First-principles data

According to a mean-field microkinetic model on r2SCAN+rVV10//rev-vdW-DF2 (worse than guessing on published processes), AB-type thermal ALD of Rh on the Rh(111) surface (A = Rh(hfac)(CO)$_2$, B = (CH$_3$)$_3$CNH$_2$) (doses: 10 Pa for 2 s then 100 Pa for 10 s, with 5 s purges, hfac: hexafluoroacetylacetonate) (remark: this model missed its lab check; the model has no sink for the precursor's carbon, so any that stays limits growth; the slab's lower magnetic state isn't used; no growth of Rh, with solid C favoured; that may be false, as this functional puts deposition too far uphill) has a net number of Rh atoms deposited per unit area per cycle at 100 °C of 0.00 atoms/nm², a net number of Rh atoms deposited per unit area per cycle at 200 °C of 0.00 atoms/nm², a net number of Rh atoms deposited per unit area per cycle at 300 °C of 0.00 atoms/nm² and a net number of Rh atoms deposited per unit area per cycle at 400 °C of 0.00 atoms/nm².